{"compound": "Zr3Te2S", "space_group": "R32, No. 155", "system": "under biaxial strain of +1.6% in the (0001) plane", "method": "GGA-PBE", "lowest Γ-point phonon frequency excluding acoustic modes (imaginary reported as negative) [cm^-1]": 110.5}
{"compound": "ordered In0.25Ga0.75Se0.5S0.5", "space_group": "P3m1, No. 156", "method": "PBE+D4", "hole effective mass (harmonic mean over directions) [m₀]": 0.272}
{"compound": "Heusler compound CrRu2Si", "method": "GGA-PBEsol", "remark": "not the ground state", "E_form [eV atom⁻¹]": -0.41}
{"compound": "Pb5Ge2Si5", "space_group": "Pmm2", "system": "on the lattice of Sn5Ge2Si5", "method": "GGA-PBEsol", "DOS near E_F (about ±0.4 eV) [states/eV per atom]": 0.167}
{"compound": "Ag2In2GeS6", "space_group": "Cc, No. 9", "system": "under +2.25% shear between [010] and [001]", "method": "HSEsol", "calculated minimum direct band gap [eV]": 1.844, "observed": "unstrained Ag2In2GeS6 (Cc): optical gap = 2.0 eV (single crystal, 200 K)"}
{"compound": "ordered Sn0.5Si1.5GeC", "space_group": "Pm, No. 6", "system": "under 20 GPa pressure", "method": "GFN1-xTB (tight binding)", "remark": "doubtful: it relaxed to a cell whose proportions differ from the given one's by over 8%", "cell volume per atom [Å³ per atom]": 13.8}
{"compound": "CaZnO2", "space_group": "P-4m2, No. 115", "method": "DFT-LDA", "electron effective mass [m₀]": 0.32}
{"compound": "Mo6SbSe8", "space_group": "R-3, No. 148", "method": "GFN1-xTB (tight binding)", "cell volume per atom [Å³ per atom]": 21.1}